* am-InGaZnO4, O atom (bonded to 2 In and 1 Ga; to 3 In and 1 Ga without the defect; 2.80 Å from the defect) at interstitial H (charge -1; as H on metal; nearest metals In at 1.7 Å, Ga at 1.9 Å, Ga at 2.9 Å, In at 3.4 Å and In at 3.5 Å): r2SCAN (remark: such values missed their lab check; a learned potential made the glass; usually not the lowest form at this charge) oxygen-17 quadrupolar coupling C_Q 4.59 MHz, EFG tensor asymmetry 0.45